{"compound": "BaSr2Ca10", "space_group": "Fmmm", "method": "DFT-r2SCAN", "logarithmic volume derivative of the magnetic moment": 0.49, "hydrostatic bulk modulus [GPa]": 14.3}
{"compound": "Sr5Sn4", "space_group": "C2/m", "method": "DFT-r2SCAN", "heat of formation [eV atom⁻¹]": -0.76}
{"compound": "CoFe₁₄Ge", "space_group": "#65", "method": "DFT-r2SCAN", "cobalt site moment [μB]": 1.99, "germanium site moment [μB]": -0.09}
{"compound": "Pd4Cu7Au", "space_group": "P-3m1", "method": "DFT-r2SCAN", "⟨V_Bader⟩(Pd) [Å³]": 15.6, "⟨V_Bader⟩(Cu) [Å³]": 11.2, "⟨V_Bader⟩(Au) [Å³]": 17.6}
{"compound": "Ag₂TlICl₂", "space_group": "#11", "method": "r²SCAN with spin–orbit coupling", "VB spin splitting [meV]": 0.00, "k-linear spin-splitting coefficient of the valence band [eV Å]": 0.00, "conduction-band spin splitting [meV]": 0.00, "k-linear conduction-band spin-splitting coefficient [eV Å]": 0.00}
{"compound": "AuMn₂N", "space_group": "#11", "method": "DFT-r2SCAN", "resistivity–mean free path product along the worst axis [×10⁻¹⁶ Ω m²]": 32.6}
{"compound": "Co₂RbCs₂F₇", "space_group": "#44", "method": "r²SCAN+U", "average spin moment ms per Co site including the moments it induces [μB]": 3}
{"compound": "AgBSe₂", "space_group": "#9", "method": "DFT-r2SCAN", "hole eff. mass (3° from a) [mₑ]": 0.50, "hole effective mass at 3° from the normal to the ab plane [mₑ]": 1.1, "m*h,b [mₑ]": 2.0}
{"compound": "GaInTlBr₃", "space_group": "#11", "method": "r²SCAN+rVV10", "⟨V_Bader⟩(Tl) [Å³]": 32.8, "⟨V_Bader⟩(In) [Å³]": 28.5, "⟨V_Bader⟩(Ga) [Å³]": 19.8, "⟨V_Bader⟩(Br) [Å³]": 35.4}
{"compound": "Ga₆RuMg₂", "space_group": "#164", "method": "DFT-r2SCAN", "main component Vzz of the EFG tensor at Mg [×10²¹ V/m²]": 1.55, "Mg quadrupolar asymmetry parameter ηQ": 0.00, "magnitude of e²qQ/h at the Mg site [MHz]": 7.46, "Mg NQR frequency ν_NQR (highest line) [MHz]": 2.24, "main component Vzz of the EFG tensor at Ru [×10²¹ V/m²]": -5.57, "Ru quadrupolar asymmetry parameter ηQ": 0.00}
{"compound": "Fe₃MnCr₄Zr₄", "space_group": "#38", "method": "DFT-r2SCAN", "μ_0M_s [T]": 0.20, "spin polarization at EF [%]": 23}
{"compound": "Bi₂NiCa₆", "space_group": "#189", "method": "r²SCAN+rVV10", "magnitude of the Ni spin magnetic moment with spin-orbit coupling [μB]": 0.33}